Calculated properties

[HSE06 at r2SCAN's lattice] A-lanthanum oxide, strontium replacing lanthanum adjacent to aluminum replacing lanthanum, net charge -1, C1 with pseudo-Cs symmetry: mean distance from Al to 4 O neighbours (for the defect's Al) = 1.798 Å